First-principles data

GGA-PBE run on ordered Si0.5Ge0.5 in R3 finished: mean atomic volume = 19.8 Å3/atom